Computed values

- Co atom inserted into amorphous ZrSiO₄, charge +2, mean over cells' lowest sites: DFT (r2SCAN) (remark: a learned potential made the glass) electrons lost by Co according to Bader charge analysis 1.35 e, net magnetic moment (spin) 3 μ_B
- Co atom inserted into amorphous HfAl₂O₅, charge +2, mean over cells' lowest sites: DFT (r2SCAN) (remark: a learned potential made the glass) electrons lost by Co according to Bader charge analysis 1.31 e, net magnetic moment (spin) 3 μ_B
- IrSi [Pnma], Co on Si's site: DFT (r2SCAN) QTAIM atomic charge q(Co) 0.47 e, μ(Co) 2.11 μ_B, trace of the relaxation volume tensor 0.4 Å3, shortest cobalt-iridium distance 2.51 Å, shortest cobalt-silicon distance 2.56 Å